First-principles data

Task: estimate the HISS result for O-site N near the a-Al<sub>2</sub>O<sub>3</sub>/a-InGaZnO<sub>4</sub> interface (2.7 Å into the amorphous InGaZnO4 from interface 2) (remark: one site in one model; a metastable level in HSE06; the glass itself may hold the carrier; includes a wider rearrangement of the stack; the same calculation in HSE06 missed its lab check).
Answer: (+2/+1) charge transition level above the a-InGaZnO<sub>4</sub> VBM 2.70 eV and (+1/0) charge transition level above the a-InGaZnO<sub>4</sub> VBM 3.35 eV

Task: estimate the transition-state theory on r²SCAN+rVV10 result for the reaction Si4H10(g) → Si2H5* + Si2H5* (dissociative adsorption) at two bonded surface atoms (bare Si and bare Si) on otherwise hydrogen-terminated Si(110) surface (1.25 nm² cell) (remark: this method missed its lab check on barriers; a lower path may exist; crowded by its periodic images).
Answer: lg(k/s⁻¹), adsorbed state → TS, at 400 °C 9.2, lg(k/s⁻¹), adsorbed state → TS, at 600 °C 10.0, lg(k/s⁻¹), adsorbed state → TS, at 800 °C 10.5 and lg(k/s⁻¹), adsorbed state → TS, at 1000 °C 10.9